SiC in P4$_2$/mnm, tetragonal, -3% uniaxial strain along [100]
functional: PET-MAD-S 1.6 (machine-learned potential)
energy difference ΔE with respect to the unstrained lattice: 9.044 meV atom⁻¹
uniaxial stress σ (positive in tension): -8.861 GPa

zinc-blende AlP in F-43m, cubic, +1% uniaxial strain along [110]
functional: hybrid DFT (HSE06)
theoretical lowest direct bandgap: 4.104 eV
experiment: unstrained AlP (zincblende, F-43m): smallest direct gap = 3.63 eV (4 K, optical)

WNi6Sn in P4/mmm
functional: rVV10
N(E) within ~0.2 eV of E$_F$: 1.033 states/eV per atom

MgAg$_2$GeSe$_4$ in I-4, tetragonal, -0.8% uniaxial strain along [100]
functional: B1WC
theoretical band gap E$_g$: 1.53 eV

CdAl$_2$GeN$_4$ in I-42m, tetragonal
functional: hybrid DFT (HSE06)
theoretical band gap E$_g$: 3.41 eV

Cs$_2$Li$_4$BrCl$_5$ in I-42m, tetragonal
functional: DFT (PBEsol)
volume per atom: 25.3 A^3/atom

ZnCd$_2$C$_3$N$_6$ in C2/m, monoclinic
functional: vdW-DF-cx
remark: doubtful
conduction-band effective mass: 0.69 m_0

Ag$_3$TeF in R3, rhombohedral
functional: DFT (PBEsol)
lowest zone-centre optic mode frequency (negative when imaginary): 60.95 1/cm

HgSiS in Pmn2$_1$, orthorhombic
functional: DFT (PBEsol)
lowest zone-centre optic mode frequency (negative when imaginary): 35.99 1/cm

CaPdAlSi$_2$ in I-4m2, tetragonal, +1.2% biaxial strain in the (100) plane
functional: hybrid DFT (HSE06)
volume per atom: 17.9 A^3/atom

CaLa$_2$Pt$_3$ in P4/mmm, tetragonal
functional: DFT (r2SCAN)
volume per atom: 23.4 A^3/atom

N$_2$IBrCl$_2$ in P-1, triclinic
functional: r²SCAN+D3(BJ)
remark: doubtful
hole eff. mass (directional harmonic avg.): 1.409 m_0

Ti$_3$RePt$_2$ in P4/mmm, tetragonal
functional: HISS
volume per atom: 15.2 A^3/atom

Hg$_2$Mg$_3$S$_3$Te$_2$ in R3m, rhombohedral
functional: HISS
theoretical band gap E$_g$: 0.66 eV

ordered Sn$_{0.5}$Si$_{0.5}$O$_2$ in P6$_3$, hexagonal
functional: hybrid DFT (HSE06)
theoretical band gap E$_g$: 5.05 eV

CuHg2GaSe4 in I-4, +0.75% shear strain between [110] and [001]
functional: DFT (PBEsol)
theoretical band gap E$_g$: 0.00 eV